DFT results

r2SCAN ΔSCF on r2SCAN+rVV10 geometries gives a surface O atom (bonded to H and Si, and to Hf of the adsorbate; level with the adsorbate-free surface's top heavy atom) beside the adsorbed product of the step O-HfCl3* + NH3 → O-HfCl2(NH2)* + HCl (earlier: HfCl4 binds at O-H and loses Cl as HCl) on α-cristobalite SiO$_{2}$(101) slab with single (Q3) silanols at a coverage of 4.9 nm⁻² (θ = 0.61 nm⁻²) (remark: its lab check passed, but had no case like this; the product may have lower forms) an O 1s core-electron binding energy (CEBE) from the adsorbate-free substrate's vacuum level on a scale anchored to one measured line of 539.55 eV, a ΔBE(O 1s) vs. the substrate peak of 1.58 eV, an initial-state component of the O 1s binding energy shift with respect to the substrate line of 1.39 eV and a final-state contribution to the O 1s core-level shift relative to the substrate peak of 0.19 eV.